First-principles data

## Cu2Zn2Ge3I12 (C2/m)
r2SCAN+rVV10 results
enthalpy of formation: -0.38 eV/atom

## strontium tin antimonide (SrSn<sub>3</sub>Sb<sub>4</sub>) (Pnma)
r2SCAN+rVV10 results
calculated density: 6.02 g/cc
E<sub>compound</sub> − E<sub>competing</sub> phases: -21 meV/atom
atomization energy per atom: 3.28 eV/atom
DOS(E<sub>F</sub>): 0.02 per eV per atom

## Li-Ba-Pt compound Li<sub>8</sub>BaPt<sub>4</sub> (I4/mmm)
DFT (r2SCAN) results
calculated band-gap energy: 0.00 eV

## LiGeSeS (P1)
r2SCAN+D4 results
K<sub>0</sub>: 25 GPa

## thallium dysprosium sulfide (TlDyS<sub>2</sub>) (R-3m)
the study of doping limits (r2SCAN+rVV10, against HSE06's band edges) results
Fermi-level limit for hole doping, measured upward from the top of the valence band: -0.86 eV
n-type Fermi-level limit below E<sub>C</sub>: 0.61 eV
max(n-type doping limit below CBM, p-type doping limit above VBM): 0.61 eV

## Ta-Co compound TaCo (R-3m)
DFT (r2SCAN) results
largest atomic magnetic moment: 1.72 Bohr magnetons
spontaneous magnetization: 0.07 T
unsigned degree of spin polarisation at E<sub>F</sub>: 5 %
E(lowest non-FM order) − E(FM): -12 meV per magnetic atom

## Co-Pt-Cu compound CoPt<sub>3</sub>Cu<sub>2</sub> (P4/mmm)
DFT (r2SCAN) results
enthalpy of formation: -0.16 eV/atom

## wurtzite BeSe
r2SCAN+rVV10 results
electron band mass: 0.39 m_0

## tantalum nitride (Ta<sub>8</sub>N<sub>9</sub>) (P6<sub>3</sub>/mcm)
DFT (r2SCAN) results
volume: 10.9 A^3/atom

## Ba<sub>23</sub>HfN<sub>8</sub>F<sub>24</sub> (Cm), (0 1 0) surface plane
DFT (r2SCAN) results
specific surface energy: 0.98 J m-2

## W<sub>3</sub>SbSe<sub>5</sub> (Cm)
r2SCAN+rVV10 results
modulus of rigidity (G): 30 GPa
elastic modulus (E): 77 GPa

## LiMn<sub>2</sub>(PO<sub>4</sub>)<sub>2</sub>·2H<sub>2</sub>O (P1)
r2SCAN+U results
calculated density: 3.01 g/cc
E<sub>compound</sub> − E<sub>competing</sub> phases: 19 meV/atom

## calcium vanadium oxide (Ca<sub>5</sub>V<sub>4</sub>O<sub>15</sub>) (P1)
DFT (r2SCAN) results
volume: 11.8 A^3/atom

## CaMgBiI (P-3m1)
r2SCAN+rVV10 results
K<sub>0</sub>: 23 GPa

## Cs4Zn3F10 (Cmce)
DFT (r2SCAN) results
calculated density: 4.91 g/cc
E<sub>compound</sub> − E<sub>competing</sub> phases: -4 meV/atom
atomization energy per atom: 3.76 eV/atom

## Pb2ZrO4 (P42/mbc)
hybrid DFT (HSE06) results
calculated minimum vertical gap between the valence and conduction bands: 3.35 eV